* YRhTl5 (space group P4/mmm): r2SCAN meta-GGA calculated band gap 0.0 eV
* CeCoPa₂O₈ (space group No. 139): r2SCAN+U formation energy -3.5 eV per atom
* BaCu₂Sn₂ (space group No. 12), compare: mixture: DFT (PBEsol) V0 (PBEsol) 23.21 Å³/atom, formation energy calculated with the PBEsol functional -0.374 eV per atom
* NaCaIr (space group No. 216): r2SCAN meta-GGA total magnetic moment per atom 0.0 Bohr magnetons per atom
* Ni3Ga (space group Pm-3m): PBEsol+DMFT at 600 K with a fixed double counting minimum of the magnetic-ion character at the VBM and at the CBM (DMFT, 0 if gapless or if the gap is set by a wide band) 0.0 %
* Rb3Mg2Cl4F7 (space group I4/mmm): r2SCAN+rVV10 formation energy -2.7 eV per atom
* Bi₂Ge₃Te₆ (space group No. 8): HSE06 hybrid DFT calculated minimum direct band gap 0.66 eV; vs lab value: Bi2Ge3Te6 (R-3m): band gap = 0.24 eV (0 K)
* Cr₃V₂O₁₀ (space group No. 1): r2SCAN+U volume per atom 10 Å³/atom
* copper(I) hexafluoroarsenate (CuAsF₆) (space group No. 166): r2SCAN meta-GGA crystal density 4.06 g/cm3, formation energy with respect to competing phases 182 meV atom⁻¹, atomization energy per atom 3.43 eV per atom
* Th2OsI2 (space group R-3m): HSE06+D3 crystal density 9.60 g/cm3
* MoCl₃·H₂O (space group No. 2): DFT (PBE) maximum local magnetic moment 1.04 Bohr magnetons, net magnetization 0.00 T, energy change from FM to the most stable non-FM ordering -415 meV per magnetic atom
* YMn₃Fe₂ (space group No. 191): r2SCAN meta-GGA formation energy 0.1 eV per atom
* NaBeP (space group No. 129): LAK total magnetic moment per atom 0.0 Bohr magnetons per atom
* Na2LiNb2O6 (space group R-3): r2SCAN meta-GGA volume per atom 12 Å³/atom
* TiCrB₄ (space group No. 51): r2SCAN meta-GGA (remark: the magnetic order is undecided) total magnetic moment per atom 0.3 Bohr magnetons per atom
* Cu₂SiO₄ (space group No. 141): r2SCAN meta-GGA maximum local magnetic moment 0.68 Bohr magnetons, net magnetization 0.00 T, energy change from FM to the most stable non-FM ordering -11 meV per magnetic atom
* CsTl₂Bi₃Te₆ (space group No. 164): r2SCAN+rVV10 calculated band gap 0.7 eV
* CsRbPa₂Se₆ (space group No. 123): r2SCAN meta-GGA formation energy -1.6 eV per atom
* hexagonal trisodium phosphide (space group No. 194): DD-r2SCANH calculated band gap 1.6 eV
* MgCo2O3 (space group C2/m): r2SCAN+U volume per atom 10 Å³/atom
* NaAgI₂ (space group No. 123): r2SCAN with spin-orbit coupling r2SCAN spin splitting at the valence band maximum 0.000 meV, Rashba parameter at the VBM (r2SCAN) 0.00 eV Å, CBM spin splitting (r2SCAN) 0.000 meV, Rashba parameter at the conduction band minimum (r2SCAN) 0.00 eV Å, valence-band-edge valley splitting calculated with r²SCAN 0.000 meV
* AlO(OH) (space group Pmn21): r2SCAN0 calculated minimum direct band gap 9.42 eV, crystal density 3.59 g/cm3, formation energy with respect to competing phases 29 meV atom⁻¹; vs lab value: density = 3.533 g/cm³ (δ)
* bismuth trioxide (Bi₂O₃) (space group No. 155): DFT (PBE) formation energy -1.0 eV per atom; vs lab value: Bi2O3 (P21/c): formation enthalpy = -573.9 kJ/mol
* La4Ni3O9 (space group Immm): r2SCAN+U volume per atom 13 Å³/atom
* Ba2MgF6 (space group I4/mmm): r2SCAN meta-GGA total magnetic moment per atom 0.0 Bohr magnetons per atom
* Ba2Lu2O5 (space group Ima2): HSE06 hybrid DFT calculated band gap 3.9 eV
* Cs₂AsF₅ (space group No. 107): G0W0 from r2SCAN minimum direct G0W0 band gap (r2SCAN starting point) 8.18 eV, ΔEg (direct minus fundamental, G0W0 from r²SCAN) 0.00 eV
* LiMgIrO4 (space group Imma): a test of r2SCAN's magnetic order (no splitting calculated) mean AM spin splitting at the HSE06 level 0.000 eV
* vacancy-ordered double perovskite cesium hexachlorotungstate(IV): r2SCAN+U total magnetic moment per atom 0.0 Bohr magnetons per atom
* MgMnCl₄ (space group No. 10): r2SCAN+U maximum local magnetic moment 4.50 Bohr magnetons, net magnetization 0.00 T, energy change from FM to the most stable non-FM ordering -1 meV per magnetic atom
* Sr₂NiO₃Cl (space group No. 129): r2SCAN+U (remark: the magnetic order is undecided) total magnetic moment per atom 0.1 Bohr magnetons per atom
* Tl₅Co₂Cl₁₀ (space group No. 3): r2SCAN+U calculated band gap 0.1 eV